Computed values

Within transition-state theory on rev-vdW-DF2//r²SCAN+rVV10, the reaction [C5H9O2]* + Mo(CO)6 → [C5H9O2]Mo(CO)5* + CO at a full inhibitor layer of pivalic acid (bound by tBuCOOH + NH2* → C5H9O2* + NH3; 3.4 per nm²) on a-Si3N4 slab terminated by NH2 (4.3 nm⁻²) and NH (4.3 nm⁻²) (supercell area 1.16 nm², p_gas = 10 Pa) (remark: not checked against measurements; from a constrained structure, not a true saddle; its edge-sharing tetrahedra may be unusually reactive; one patch of a glass that a learned potential made; the slab has a lower form; with estimated vibrations) is found to have a log10 of the site-normalized net reaction rate in s⁻¹ at 150 °C, with competing channels neglected of -20.0, a log10 of the site-normalized net reaction rate in s⁻¹ at 250 °C, with competing channels neglected of -16.3 and a log10 of the site-normalized net reaction rate in s⁻¹ at 350 °C, with competing channels neglected of -13.7.
The reaction Ru(tmm)(CO)3 → Ru(tmm)(CO)2* + CO* (Ru(tmm)(CO)3 = tricarbonyl(trimethylenemethane)ruthenium) at a full inhibitor layer of aniline (bound by aniline → C6H6N* + ½ H2; 1.9 per nm²), less one molecule per cell, on Ru(0001) (clean surface) (supercell area 1.57 nm², p_gas = 10 Pa) was studied in transition-state theory on r²SCAN+rVV10 (remark: not checked against measurements; the product can fall back, so it assumes a further step that takes 1 s; with estimated vibrations), where its log10 of the site-normalized net reaction rate in s⁻¹ at 150 °C, with competing channels neglected equals 1.5, its log10 of the site-normalized net reaction rate in s⁻¹ at 250 °C, with competing channels neglected equals 1.2 and its log10 of the site-normalized net reaction rate in s⁻¹ at 350 °C, with competing channels neglected equals 1.0.
The reaction O-H* + HfCl4 → O-HfCl3* + HCl at a full inhibitor layer of ethanethiol (bound by EtSH + OH* → C2H5S* + H2O; 3.3 per nm²), less one molecule per cell, on amorphous HfO2 with 6.7 OH per nm² (1.19 nm² cell, gas at 10 Pa) was studied in transition-state theory on rev-vdW-DF2//r²SCAN+rVV10 (remark: not checked against measurements; one patch of a glass that a learned potential made; with estimated vibrations), where its log10 of the site-normalized net reaction rate in s⁻¹ at 150 °C, with competing channels neglected equals -2.4, its log10 of the site-normalized net reaction rate in s⁻¹ at 250 °C, with competing channels neglected equals 0.5 and its log10 of the site-normalized net reaction rate in s⁻¹ at 350 °C, with competing channels neglected equals 1.7.
Within transition-state theory on r²SCAN+rVV10, the reaction O-H* + Mo(C6H6)2 → O-Mo(C6H6)(C6H6·H)* on methylated amorphous SiO2 (a model of SiOCH), with 2.8 Si-CH3 and 1.4 OH per nm² (1.45 nm² cell, gas at 10 Pa) (remark: this method missed its lab check on sticking probabilities; a lower path may exist; a structure isn't fully relaxed; one patch of a glass that a learned potential made; the product can fall back, so it assumes a further step that takes 1 s; the slab may have a lower form) is found to have a log10 of the site-normalized net reaction rate in s⁻¹ at 150 °C, with competing channels neglected of -9.3, a log10 of the site-normalized net reaction rate in s⁻¹ at 250 °C, with competing channels neglected of -10.1, a log10 of the site-normalized net reaction rate in s⁻¹ at 350 °C, with competing channels neglected of -10.6 and a log10 of the site-normalized net reaction rate in s⁻¹ at 450 °C, with competing channels neglected of -11.0.
Within transition-state theory on optB88-vdW//r²SCAN+rVV10, the reaction O-H* + MoOCl4 → O-MoOCl3* + HCl at a full inhibitor layer of acetylacetone (enol) (bound by Hacac + OH* → C5H7O2* + H2O; 3.6 per nm²) on a-Al2O3 (7.2 OH/nm²) (supercell area 1.11 nm², p_gas = 10 Pa) (remark: not checked against measurements; a product has no bond to the surface, and might desorb; from a constrained structure, not a true saddle; one patch of a glass that a learned potential made; the adsorbed precursor is ionized, so this holds only at about one per cell; the slab has a lower form; with estimated vibrations) is found to have a log10 of the site-normalized net reaction rate in s⁻¹ at 250 °C, with competing channels neglected of -10.3, a log10 of the site-normalized net reaction rate in s⁻¹ at 400 °C, with competing channels neglected of -8.1 and a log10 of the site-normalized net reaction rate in s⁻¹ at 550 °C, with competing channels neglected of -6.7.
Within transition-state theory on r²SCAN+rVV10, the reaction [C2H5O]* + Ru(EtCp)(dmpd) → dmpd* + [C2H5O]Ru(EtCp) (Ru(EtCp)(dmpd) = (2,4-dimethylpentadienyl)(ethylcyclopentadienyl)ruthenium) at a full inhibitor layer of ethanol (bound by EtOH → C2H5O* + ½ H2; 6.7 per nm²) on bare TiN(100) slab (supercell area 1.78 nm², p_gas = 10 Pa) (remark: not checked against measurements; from a constrained structure, not a true saddle; its electronic state is in doubt; the final products' energy is unknown; with estimated vibrations) is found to have a log10 of the site-normalized net reaction rate in s⁻¹ at 150 °C, with competing channels neglected of -70.5, a log10 of the site-normalized net reaction rate in s⁻¹ at 250 °C, with competing channels neglected of -57.3 and a log10 of the site-normalized net reaction rate in s⁻¹ at 350 °C, with competing channels neglected of -48.4.
The reaction Ru(tmm)(CO)3 → C7H5O3Ru* + H* (by C-H scission; Ru(tmm)(CO)3 = tricarbonyl(trimethylenemethane)ruthenium) at a full inhibitor layer of butanal (bound by butanal → C4H7O* + ½ H2; 5.9 per nm²), less one molecule per cell, on Mo(110) (clean surface) (supercell area 1.54 nm², p_gas = 10 Pa) was studied in transition-state theory on rev-vdW-DF2//r²SCAN+rVV10 (remark: not checked against measurements; an unconfirmed saddle; the inhibitors move aside, over an unknown barrier; with estimated vibrations), where its log10 of the site-normalized net reaction rate in s⁻¹ at 150 °C, with competing channels neglected equals -23.2, its log10 of the site-normalized net reaction rate in s⁻¹ at 250 °C, with competing channels neglected equals -19.4 and its log10 of the site-normalized net reaction rate in s⁻¹ at 350 °C, with competing channels neglected equals -16.7.
The reaction MoCl5 → MoCl4* + Cl* at a full inhibitor layer of 1,2-ethanedithiol (bound by ethanedithiol → C2H4* + 2 S* + H2; 2.0 per nm²), less one molecule per cell, on bare W(110) (1.48 nm² cell, gas at 10 Pa) was studied in transition-state theory on rev-vdW-DF2//r²SCAN+rVV10 (remark: not checked against measurements; the inhibitors move aside, over an unknown barrier; with estimated vibrations), where its log10 of the site-normalized net reaction rate in s⁻¹ at 250 °C, with competing channels neglected equals 4.1, its log10 of the site-normalized net reaction rate in s⁻¹ at 400 °C, with competing channels neglected equals 4.1 and its log10 of the site-normalized net reaction rate in s⁻¹ at 550 °C, with competing channels neglected equals 4.0.